cubic Sc7Y in Fm-3m, zirconium-on-yttrium substitution (Zr_Y), 1 of 4 replaced
functional: HSE06 hybrid DFT
density of electronic states g(E) within roughly 0.4 eV on either side of the Fermi level: 1.365 states/eV per atom

bcc Fe in Im-3m, substitutional tantalum impurity (Ta_Fe), x_Ta = 12.5%
functional: LDA (VWN)
density of electronic states g(E) within roughly 0.4 eV on either side of the Fermi level: 0.820 states/eV per atom
electron spin polarization in an energy window around EF: 12.17 %
net spin magnetic moment per cell: 13.71 μB
maximum spin magnetic moment on a single atom: 2.349 μB